We ran r²SCAN ΔSCF on an O-site vacancy complexed with Ag incorporated on the Zn sublattice (VO–AgZn) in wurtzite zinc monoxide (charge +1, atom: Ag with 3 O at 2.28 Å, part of the defect) (remark: such values missed their lab check, which had only other elements) and found that its Ag 3d core-level shift with respect to Ag_Zn in the -1 charge state is 1.88 eV, its Ag 3d BE shift due to initial-state effects, relative to the Ag-on-Zn defect at q = -1 is 2.28 eV and its Ag 3d XPS shift due to final-state effects (referenced to silver substituting for zinc in the -1 charge state) is -0.40 eV. We ran PBEsol ΔSCF on r²SCAN geometries on interstitial Ag (Ag_i) in β-trisilicon tetranitride (charge -1, atom: Ag with 5 Si at 2.51 to 3.08 Å and 9 N at 2.52 to 2.97 Å, part of the defect) (remark: such values missed their lab check, which had only other elements) and found that its Ag 3d core-level shift with respect to Ag_Si in the -3 charge state is 2.22 eV. When interstitial Ag (Ag_i) in monoclinic hafnium(IV) oxide (charge +1, atom: Ag with 6 O at 2.13 to 2.64 Å and 3 Hf at 2.57 to 2.84 Å, part of the defect) is calculated with r²SCAN ΔSCF (remark: such values missed their lab check, which had only other elements), the Ag 3d core-level shift with respect to Ag_Hf in the -3 charge state is 3.55 eV, the Ag 3d BE shift due to initial-state effects, relative to the Ag-on-Hf defect at q = -3 is 4.16 eV and the Ag 3d XPS shift due to final-state effects (referenced to silver substituting for hafnium in the -3 charge state) is -0.61 eV.